| Compound | Symmetry | Case | Theory | Result | measured |
|---|---|---|---|---|---|
| monoclinic Nb₈Si | C2/m, no. 12 | - | r2SCAN | volume 17.7 Å³/atom | - |
| trigonal PbHg₂F₆ | P321, no. 150 | - | r2SCAN | net moment 0.00 μB/atom | - |
| monoclinic VSb₃S₆ | P2₁/m, no. 11 | - | r2SCAN+rVV10 | net moment 0.00 μB/atom | - |
| orthorhombic PbMn₂F₆ | Pmn2₁, no. 31 | (010) face | r2SCAN+U | surface energy 0.45 J/m2 | - |
| tetragonal Ga₂GeSb | I4̄2d, no. 122 | - | r2SCAN+rVV10 | density 5.45 g/cm³; energy above competing phases 92 meV/atom; cohesive energy 3.24 eV/atom; states at Fermi level 0.48 per eV per atom | - |
| monoclinic CaRu₂O₅ | P2₁/c, no. 14 | - | r2SCAN | largest atomic moment 1.14 μB; magnetisation 0.20 T; size of the spin polarisation at Fermi level 71 % | - |
| trigonal Sc₂Zr₃O₄N₂I₄ | P3̄m1, no. 164 | - | r2SCAN+rVV10 | energy of formation -2.49 eV/atom | - |
| GaHfN | Pma2 | - | r2SCAN | volume 14.1 Å³/atom | - |
| rhombohedral HfNbMn₄ | R3m, no. 160 | - | r2SCAN | volume 15.3 Å³/atom | - |
| trigonal Fe₅AlH₄ | P3̄m1, no. 164 | - | r2SCAN | net moment 0.00 μB/atom | - |
| AgInAsO5 | I4/mmm | - | r2SCAN+rVV10 | energy of formation -0.99 eV/atom | - |
| orthorhombic Cu₁₀W₈O₂₉ | Fmm2, no. 42 | - | HSE06 | energy of formation -1.58 eV/atom | - |
| rhombohedral BaZnTi₂N₄ | R3̄m, no. 166 | - | r2SCAN | energy of formation -0.97 eV/atom | - |
| Cu2ZnFeAl3Te8 | P-421m | - | r2SCAN+rVV10 | energy of formation -0.36 eV/atom | - |
| trigonal ScTh₃P₂O₃N | P3m1, no. 156 | - | r2SCAN | net moment 0.00 μB/atom | - |
| MoFe3Al6Si2 | P4/nmm | - | r2SCAN | largest atomic moment 1.24 μB; magnetisation 0.00 T; size of the spin polarisation at Fermi level 0.00 %; lead of parallel spins over the best other order -114 meV per magnetic atom | - |
| monoclinic Sc₃B₄C | Cm, no. 8 | - | r2SCAN | volume 10.7 Å³/atom | - |
| Lu2NiIn2Sn4 | Cmmm | (041) surface, no spin | r2SCAN | surface energy 0.94 J/m2 | - |
| orthorhombic LiZrON | Pmmn, no. 59 | - | HSE06 | calculated band gap 2.87 eV | - |
| monoclinic NbSe₃ | P2₁/m, no. 11 | - | r2SCAN+rVV10 | density 6.30 g/cm³; energy above competing phases -23 meV/atom; cohesive energy 4.52 eV/atom; states at Fermi level 0.17 per eV per atom | NbSe3 (monoclinic, Pm): density 6.406 g/cm³ |
| orthorhombic Ba₃O₂(O₂) | Pnnm, no. 58 | - | r2SCAN | volume 19.5 Å³/atom | - |
| orthorhombic Si₂CO₆ | Ima2, no. 46 | - | r2SCAN+rVV10 | energy of formation -2.48 eV/atom | - |
| Ba2Zn11Mn2As2Te6Se6 | P-4m2 | - | r2SCAN+rVV10 | energy of formation -0.81 eV/atom | - |
| Zn3In2O4 | P-3m1 | no spin | r2SCAN | density 6.40 g/cm³; cohesive energy 3.66 eV/atom; states at Fermi level 0.086 per eV per atom | - |